Calculated properties

1. Ge diffusion along the Σ7 (21-30)[0001] symmetric tilt grain boundary in hcp Ru: PBEsol (remark: the same calculation in r2SCAN missed its lab check; may depend on the cell's width) Ge interstitial(cy) migration barrier along [4-510] 3.43 eV
2. Ge diffusion along the Σ5 (210)[001] symmetric tilt grain boundary in fcc Rh: r²SCAN (remark: this method missed its lab check; may depend on the cell's width) Ge interstitial(cy) migration barrier along [1-20] 1.73 eV